| compound | symmetry | system | method | work function φ [eV] |
|---|---|---|---|---|
| NiCuAl2 | P4/mmm | (110) surface, 8.2 Å film | DFT-PBEsol | 4.8 |
| AuCu I | - | (110) surface plane, 6.1-Å-thick slab | WC | 5.1 |
| θ-Al2Cu | - | (100) surface plane, 5.9-Å-thick slab | PW91 | 4.5 |
| HfTi2N3 | Immm, No. 71 | (001) surface plane, 18.3-Å-thick slab | DFT-PBEsol | 3.3 |